DFT results

compound  case  theory  remark  result
a 3-layer stack of GaS in AbbA BaaB AbbA stacking  sites lettered from the bottom, anions in capitals  LDA  not checked against measurements  lattice constant a (taken from the isolated layer and kept fixed) 3.532 Å; electrostatic potential difference (vacuum above minus vacuum below) 0.0 mV; out-of-plane polarization P_2D (positive upward) 0.000 pC/m
5-layer stack of MoS2 in AbA CaC AbA BcB CbC stacking  stacking sequence read from the bottom up, capital letters denote anions  LDA  not checked against measurements  lattice constant a (taken from the isolated layer and kept fixed) 3.120 Å; electrostatic potential difference (vacuum above minus vacuum below) -82.3 mV; out-of-plane polarization P_2D (positive upward) -0.729 pC/m
a bilayer of MoSSe (Se-Mo-S from the bottom) on MoSe2 sliding from AbA BcB to AbA CaC stacking  sites lettered from the bottom, anions in capitals, strained to a common lattice  r2SCAN+rVV10  not checked against measurements  lattice parameter 3.267 Å; in-plane strain ε_xx = ε_yy of the MoSe2 layer -1.06 %; biaxial strain of the MoSSe (Se-Mo-S from the bottom) layer 0.98 %; magnitude of the electrostatic potential step across a lone MoSSe layer on this lattice 0.733 V; change in electrostatic potential difference across the slab (vacuum above minus vacuum below) 84.7 mV; out-of-plane 2D switchable polarisation (magnitude of ΔP_z/2) 0.375 pC/m
a 5-layer stack of WS2 in AbA BaB AbA BaB AbA stacking  sites lettered from the bottom, anions in capitals  optB86b-vdW  not checked against measurements  lattice constant a (taken from the isolated layer and kept fixed) 3.168 Å; per-interface interlayer cohesive energy 25.41 meV/Å²; electrostatic potential difference (vacuum above minus vacuum below) 0.0 mV; out-of-plane polarization P_2D (positive upward) 0.000 pC/m
a bilayer of WSSe (S-W-Se from the bottom) on WSSe (Se-W-S from the bottom) sliding from AbA BaB to AbA CbC stacking  sites lettered from the bottom, anions in capitals  r2SCAN+rVV10  not checked against measurements  lattice constant a (taken from the isolated layer and kept fixed) 3.237 Å; magnitude of the electrostatic potential step across a lone WSSe layer on this lattice 0.716 V; interlayer adhesion energy in AbA BaB stacking 21.71 meV/Å²; energy barrier for sliding out of AbA BaB stacking 19.96 meV per unit cell; E_barrier/area for interlayer sliding from AbA BaB 2.200 meV/Å²; E_barrier (sliding from AbA CbC) 7.26 meV per unit cell
R-stacked bilayer MoSe2 sliding from the AbA BcB to the AbA CaC configuration  at 4 GPa vertical pressure, sites listed from the bottom up, capitals for anions  rev-vdW-DF2  not checked against measurements  lattice constant a (taken from the isolated layer and kept fixed) 3.294 Å; change in electrostatic potential difference across the slab (vacuum above minus vacuum below) 195.5 mV; out-of-plane 2D switchable polarisation (magnitude of ΔP_z/2) 0.866 pC/m; C11 component of the monolayer's 2D stiffness tensor 115.6 N/m; C12 component of the monolayer's 2D stiffness tensor 25.0 N/m
4-layer WSe2 with AbA CaC AcA CbC stacking  stacking sequence read from the bottom up, capital letters denote anions  optB86b-vdW  not checked against measurements  lattice constant a (taken from the isolated layer and kept fixed) 3.297 Å; per-interface interlayer cohesive energy 24.99 meV/Å²; electrostatic potential difference (vacuum above minus vacuum below) 0.0 mV; out-of-plane polarization P_2D (positive upward) 0.000 pC/m
5-layer stack of BN in Ab Ca Ab Ba Ab stacking  stacking sequence read from the bottom up, capital letters denote anions  rev-vdW-DF2  not checked against measurements  lattice constant a (taken from the isolated layer and kept fixed) 2.509 Å; per-interface interlayer cohesive energy 21.24 meV/Å²; electrostatic potential difference (vacuum above minus vacuum below) 5.0 mV; out-of-plane polarization P_2D (positive upward) 0.044 pC/m
stack of MoSe2, MoSe2 and WSe2 (bottom to top) in AbA BcB CaC stacking  stacking order: bottom → top, anions: uppercase, in-plane lattices: strained to match  LDA  not checked against measurements  lattice parameter 3.247 Å; electrostatic potential difference (vacuum above minus vacuum below) -92.0 mV; out-of-plane polarization P_2D (positive upward) -0.815 pC/m
an antiparallel bilayer of SnS2 sliding from AbC AcB to AbC BaC stacking  at +4% biaxial strain, sites lettered from the bottom, anions in capitals  rev-vdW-DF2  not checked against measurements  a (fixed at the monolayer value for the given strain) 3.823 Å; change in electrostatic potential difference across the slab (vacuum above minus vacuum below) -70.9 mV; out-of-plane 2D switchable polarisation (magnitude of ΔP_z/2) 0.314 pC/m; C11 component of the monolayer's 2D stiffness tensor 50.8 N/m; C12 component of the monolayer's 2D stiffness tensor 10.3 N/m
6-layer stack of InSe in AbbA BccB AbbA BccB AbbA BccB stacking  stacking sequence read from the bottom up, capital letters denote anions  LDA  not checked against measurements  lattice constant a (taken from the isolated layer and kept fixed) 3.951 Å; electrostatic potential difference (vacuum above minus vacuum below) -11.8 mV; out-of-plane polarization P_2D (positive upward) -0.104 pC/m
1L-MoS2/1L-WS2/1L-MoS2 (AbA BaB AbA)  stacking order: bottom → top, anions: uppercase, in-plane lattices: strained to match  optB86b-vdW  not checked against measurements  lattice parameter 3.164 Å; per-interface interlayer cohesive energy 25.24 meV/Å²; electrostatic potential difference (vacuum above minus vacuum below) 0.0 mV; out-of-plane polarization P_2D (positive upward) 0.000 pC/m
a parallel bilayer of H-WTe2 on H-MoTe2 sliding from AbA BcB to AbA CaC stacking  sites lettered from the bottom, anions in capitals, strained to a common lattice  rev-vdW-DF2  not checked against measurements  lattice parameter 3.527 Å; change in electrostatic potential difference across the slab (vacuum above minus vacuum below) 114.2 mV; out-of-plane 2D switchable polarisation (magnitude of ΔP_z/2) 0.505 pC/m
antiparallel heterobilayer of PtSe2 on HfSe2 undergoing interlayer sliding from AbC AcB to AbC BaC  stacking order: bottom → top, anions: uppercase, in-plane lattices: strained to match  optB86b-vdW  not checked against measurements  lattice parameter 3.719 Å; change in electrostatic potential difference across the slab (vacuum above minus vacuum below) -153.7 mV; out-of-plane 2D switchable polarisation (magnitude of ΔP_z/2) 0.680 pC/m
bilayer of α-In2Se3-type Ga2Se3 (fourfold side down) on α-In2Se3-type Ga2Se3 (fourfold side up) sliding from AcBbA BaAcB to AcBbA CbBaC stacking  stacking sequence read from the bottom up, capital letters denote anions  optB86b-vdW  not checked against measurements  lattice constant a (taken from the isolated layer and kept fixed) 3.800 Å
stack of α-In2Se3 (fourfold side down), α-In2Se3 (fourfold side up) and α-In2Se3 (fourfold side down) (bottom to top) in AbBcA BaCcB CaAbC stacking  stacking sequence read from the bottom up, capital letters denote anions  LDA  not checked against measurements  lattice constant a (taken from the isolated layer and kept fixed) 3.982 Å; electrostatic potential difference (vacuum above minus vacuum below) -1242.0 mV; out-of-plane polarization P_2D (positive upward) -10.997 pC/m
CuInP2S6 single layer adopting the CuInP2S6-type lattice  ε_biaxial = +1%, optimized from a polar input structure, P along +z  PBEsol  not checked against measurements  lattice parameter 6.109 Å; separation of the two outermost atomic planes 3.34 Å; out-of-plane polarization P_2D (positive upward) 3.760 pC/m; electrostatic potential offset of the upper vacuum from the lower vacuum 0.425 V; mean in-plane 2D stress (positive if tensile) 0.85 N/m
a parallel bilayer of SnS2 on GaSe sliding from AbbA BcA to AbbA CaB stacking  sites lettered from the bottom, anions in capitals, strained to a common lattice  optB86b-vdW  not checked against measurements  lattice parameter 3.721 Å; change in electrostatic potential difference across the slab (vacuum above minus vacuum below) 87.0 mV; out-of-plane 2D switchable polarisation (magnitude of ΔP_z/2) 0.385 pC/m
anti-aligned bilayer PtS2 under interlayer sliding (initial stacking AbC AcB, final stacking AbC BaC)  at 4 GPa vertical pressure, sites listed from the bottom up, capitals for anions  optB86b-vdW  not checked against measurements  lattice constant a (taken from the isolated layer and kept fixed) 3.544 Å; change in electrostatic potential difference across the slab (vacuum above minus vacuum below) -311.8 mV; out-of-plane 2D switchable polarisation (magnitude of ΔP_z/2) 1.380 pC/m; C11 component of the monolayer's 2D stiffness tensor 86.7 N/m; C12 component of the monolayer's 2D stiffness tensor 24.2 N/m
a 5-layer stack of H-MoTe2 in AbA BcB AbA BcB AbA stacking  sites lettered from the bottom, anions in capitals  r2SCAN+rVV10  -  lattice constant a (taken from the isolated layer and kept fixed) 3.536 Å
4-layer stack of GaSe in AbbA BccB CaaC AbbA stacking  stacking sequence read from the bottom up, capital letters denote anions  LDA  not checked against measurements  lattice constant a (taken from the isolated layer and kept fixed) 3.706 Å; electrostatic potential difference (vacuum above minus vacuum below) -91.0 mV; out-of-plane polarization P_2D (positive upward) -0.806 pC/m
parallel-stacked heterobilayer of ZrS2 on GaSe sliding from the AbbA BcA to the AbbA CaB configuration  stacking order: bottom → top, anions: uppercase, in-plane lattices: strained to match  LDA  not checked against measurements  lattice parameter 3.658 Å; change in electrostatic potential difference across the slab (vacuum above minus vacuum below) 95.5 mV; out-of-plane 2D switchable polarisation (magnitude of ΔP_z/2) 0.423 pC/m; sliding barrier (out of AbbA BcA stacking) 25.60 meV per unit cell; sliding barrier per area (out of AbbA BcA stacking) 2.210 meV/Å²; sliding barrier (out of AbbA CaB stacking) 3.20 meV per unit cell
anti-aligned bilayer ZrSe2 under interlayer sliding (initial stacking AbC AcB, final stacking AbC BaC)  biaxial strain ε = -2%, site order: bottom to top, uppercase = anion  LDA  not checked against measurements  a (fixed at the monolayer value for the given strain) 3.635 Å; C11 component of the monolayer's 2D stiffness tensor 61.3 N/m; C12 component of the monolayer's 2D stiffness tensor 12.1 N/m
monolayer In2S3 in the α-In2Se3 structure  ε_xx = ε_yy = +1%, geometry optimized from a polar structure, bottom metal CN = 4, top metal CN = 6  r2SCAN+rVV10  not checked against measurements  lattice parameter 3.908 Å; separation of the two outermost atomic planes 6.31 Å; height of the middle anion above the metals' mean 0.383 Å; out-of-plane polarization P_2D (positive upward) -14.35 pC/m; electrostatic potential offset of the upper vacuum from the lower vacuum -1.621 V; mean in-plane 2D stress (positive if tensile) 1.16 N/m
parallel bilayer of SnSe2 sliding from AbC AbC to AbC BcA stacking  stacking sequence read from the bottom up, capital letters denote anions  optB86b-vdW  not checked against measurements  lattice constant a (taken from the isolated layer and kept fixed) 3.831 Å
an antiparallel bilayer of HfS2 sliding from AbC AcB to AbC BaC stacking  under a vertical pressure of 4 GPa, sites lettered from the bottom, anions in capitals  LDA  not checked against measurements  lattice constant a (taken from the isolated layer and kept fixed) 3.564 Å; change in electrostatic potential difference across the slab (vacuum above minus vacuum below) -124.9 mV; out-of-plane 2D switchable polarisation (magnitude of ΔP_z/2) 0.553 pC/m; interlayer slip barrier 31.29 meV per unit cell; areal sliding energy barrier 2.844 meV/Å²; peak shear stress between the layers 694 MPa
parallel bilayer of CdI2-type ZnCl2 on H-MoTe2 sliding from AbA BcA to AbA CaB stacking  stacking order: bottom → top, anions: uppercase, in-plane lattices: strained to match  rev-vdW-DF2  not checked against measurements  lattice parameter 3.532 Å; change in electrostatic potential difference across the slab (vacuum above minus vacuum below) 37.7 mV; out-of-plane 2D switchable polarisation (magnitude of ΔP_z/2) 0.167 pC/m
bilayer of WSSe (Se-W-S from the bottom) on MoSe2 sliding from AbA BcB to AbA CaC stacking  stacking order: bottom → top, anions: uppercase, in-plane lattices: strained to match  rev-vdW-DF2  not checked against measurements  lattice parameter 3.261 Å; change in electrostatic potential difference across the slab (vacuum above minus vacuum below) 93.3 mV; out-of-plane 2D switchable polarisation (magnitude of ΔP_z/2) 0.413 pC/m